crystal  space group  case  functional  remark  result
karrooite (MgTi2O5)  Cmcm  (001) surface, 10.1 Å film  vdW-DF2  doubtful: it includes the strain energy of another functional's geometry  γ_surf 1.17 J/m^2
SnIrO4  I4_1md  -  MACE-MPA-0 (machine-learned potential)  -  bulk elastic modulus 191 GPa
hcp Sc(0001) slab  P6_3/mmc  5.2 Å film  DFT (PBE)  -  γ_surf 1.19 J/m^2
Ta4W2CN5  Pm  O substituting for N (site 5 of 5), 1 in 10  DFT (PBEsol)  -  electronic DOS in a window of about ±0.4 eV centered on the Fermi energy 0.333 states/eV per atom
Ag2HgSiTe4(100) slab  I-42m  15.7 Å film  HSEsol  -  calculated E_g (direct) 1.216 eV
Li2CdSn  Fm-3m  -  LAK  -  calculated electronic band gap 0.00 eV
H4MgMnO4  -  sheet  DFT-LDA  not the ground state  net magnetic moment μ 0.50 μB/atom
Pt2HgTe3  P-3m1  -  r2SCAN meta-GGA  -  electronic DOS in a window of about ±0.4 eV centered on the Fermi energy 0.226 states/eV per atom